Computed values

Compound & Space group & Method & Average Bader volume of Sr [Å3] & Average Bader volume of Au [Å3] & Average Bader volume of Si [Å3] \\
\hline
orthorhombic Au$_{4}$SiSr & Cmcm, orthorhombic & r²SCAN & 18.1 & 24.4 & 13.5 \\